- dissociative (e,2e) ionization of gas-phase CHF₂CF₂ to CF₂⁺ and neutral CHF₂, parent molecule: 1,1,2,2-tetrafluoroethyl radical: r²SCAN-D4//ωB97X-D3(BJ) (remark: not checked against measurements) minimum energy thermochemically required for the reaction at 0 K 13.49 eV
- SiOI → SiO + I (gas phase): PBE0-D3(BJ)//ωB97X-D3(BJ) (remark: not checked against measurements) D_0 0.82 eV
- free pair of neutral aluminum and barium atoms, lowest electronic state found, relative to the separate atoms: scalar-relativistic r²SCAN (remark: not checked against measurements) interatomic potential at 0.25 Å 7651.2 eV, interatomic potential at 0.3 Å 5097.6 eV, interatomic potential at 0.35 Å 3499.9 eV, interatomic potential at 0.4 Å 2456.1 eV, interatomic potential at 0.45 Å 1776.7 eV, interatomic potential at 0.5 Å 1325.8 eV
- amorphous sp²-bonded BN, reaction B-N + NH3 → B-NH2 + H-N of one molecule with one B-N bond, at one 1.46 Å bond picked as typical, with the attacked B bonded to 3 N, and the leaving N to 3 B at angles of 106° and 128° to the bond: r²SCAN+rVV10 (remark: the glass is a bond-switching model; other bonds change too; the molecule is no longer intact at the start) ΔZPE of the pre-reaction complex (vs. free molecule + bare glass) 0.20 eV